Computed values

crystal; space group; case; method; remark; result
Ta2W2Mo3P7; P3m1, no. 156; neutral W-on-Mo antisite (site 2 of 3), 56-atom supercell, referenced to the pure elements; PET-OMat-S (machine-learned potential); -; formation energy 0.5 eV
MgMnTe2; P-4m2, no. 115; -; PBEsol+DMFT; not the ground state; "maximum long-time d-shell magnetic moment in the paramagnetic phase 4.803 μB; maximum instantaneous local moment of a d shell 4.823 μB"
Co2AlSi2; P-3m1; (10-10) surface, 10.1 Å film; DFT-PBEsol; -; DOS within ~0.2 eV of E_F 0.508 states/eV per atom
In4N2PAs; P3m1, no. 156; neutral In vacancy defect (next to 4 N), 32-site supercell; DFT-PBEsol; -; DOS within ~0.4 eV of E_F 0.293 states/eV per atom
(110) Pb4SnSeTe4 surface; I4mm, no. 107; t_film = 12.7 Å; DFT-PBEsol; -; surface energy per unit area 0.2 J/m2
Rh5Sn; Cmmm, no. 65; neutral Rh vacancy defect (site 1 of 3), 36-site supercell; BEEF-vdW; -; DOS within ~0.4 eV of E_F 1.274 states/eV per atom
Zr5Ti3N8; P2/m, no. 10; neutral Ti vacancy defect (site 3 of 3), 32-atom supercell, referenced to the pure elements; r²SCAN+D3(BJ)-ATM; -; formation energy 3.5 eV
V2AgGa; P21/m; -; MACE-MPA-0 (machine-learned potential); -; enthalpy of formation 0.0 eV/atom
Cu2Sb-type MnAlGe; -; As on the Ge site, 1 in every 8 substituted; DFT-PBEsol; doubtful; net spin magnetization integrated over the cell 13.27 μB
Pb2SnSeTe2; P3m1; neutral Te interstitial, 24-atom cell; DFT-r2SCAN; -; max. displacement of host atoms 0.841 angstrom
Cd3SnPb2As3Sb3; Cm, no. 8; -; DFT-HSE06; -; enthalpy of formation -0.1 eV/atom
(100) Ac4CoCl5 surface; Immm, no. 71; t_film = 6.0 Å; DFT-PBEsol; -; DOS within ~0.2 eV of E_F 0.198 states/eV per atom
InGa2P2Sb; Cm; (010) surface, 8.2 Å film; DFT-HSE06; -; calculated E_g^dir 1.799 eV
CaMg2Cu4; -; (100)-oriented film, around 13 Å in thickness, indices relative to the ordered structure's axes, outermost Cu exchanged for Ag; DFT-PBEsol; -; work function Φ 4.0 eV
Pd3Ni; -; (0001)-oriented film, t ≈ 9 Å, outermost Pd atoms replaced with Pt; DFT-PBEsol; -; magnetic moment 0.5 μ_B/atom
(100) MgZn4Se5 surface; I-4, no. 82; t_film = 13.5 Å; DFT-HSE06; -; valence band maximum below the vacuum level 6.3 eV
(100) TiVAs surface; P4/nmm, no. 129; t_film = 7.1 Å; MS0; doubtful: it includes the strain energy of another functional's geometry; surface energy per unit area 2.1 J/m2
AlSCl; P3m1, no. 156; two-dimensional crystal, 2-layer slab; vdW-DF-C09; -; energy of cleavage 0.4 J/m2
RbRuF6; -; (11-20)-oriented film, ~8 Å thick; DFT-PBEsol; -; valence band maximum below the vacuum level 7.8 eV
(100) LuCuAs2 surface; P4/nmm, no. 129; t_film = 5.7 Å; DFT-r2SCAN; -; DOS within ~0.2 eV of E_F 0.479 states/eV per atom
Ca4Ag2Ga; R-3m, no. 166; -; SevenNet-0 (machine-learned potential); -; enthalpy of formation -0.3 eV/atom
YGa3As2N2; Pmm2, no. 25; -; DFT-r2SCAN; -; average bond length from As to its 3 closest atoms 2.496 angstrom
(10-10) Hf6VAs2 surface; P-62m, no. 189; t_film = 12.7 Å; DFT-HSE06; -; work function Φ 3.6 eV
La2Pd4GeAs3; P-4m2, no. 115; -; N12; -; DOS within ~0.4 eV of E_F 0.470 states/eV per atom
Ba2Zn2Al; C2/m; Ag substituting for Zn (9-fold site), 1 in 12; DFT-HSE06; doubtful: it relaxed to a cell whose proportions differ from the given one's by over 8%; ΔE_sub -0.1 eV
Mn2Zn5Ga; Pbam, no. 55; neutral interstitial H, 32-site supercell; r²SCAN+rVV10; -; "DOS within ~0.4 eV of E_F 0.350 states/eV per atom; DOS spin polarization near E_F -30.34 %; net spin magnetization integrated over the cell 24.49 μB; maximum site-projected spin moment 3.487 μB"
CBiO3; R-3m; sheet, 2 layers; HSE06+D3; -; valence band maximum below the vacuum level 5.8 eV
Sr2Cu; C2/m, no. 12; -; r²SCAN+D3(BJ)-ATM; -; DOS within ~0.2 eV of E_F 0.746 states/eV per atom
Ba2RuIrGa6; Fm-3m, no. 225; Au on the Ru site, 1 in every 4 substituted; MACE-MPA-0 (machine-learned potential); -; ΔE_sub 0.1 eV
(100) Y2Al3Si2 surface; C2/m, no. 12; t_film = 14.9 Å; PET-MAD-S 1.6 (machine-learned potential); -; surface energy per unit area 1.2 J/m2
(001) LaIr4B4 surface; P4_2/n, no. 86; t_film = 4.0 Å; r²SCAN+SOC; -; DOS within ~0.2 eV of E_F 0.395 states/eV per atom
Y5CN4; R-3m, no. 166; -; DFT-r2SCAN; -; enthalpy of formation -1.6 eV/atom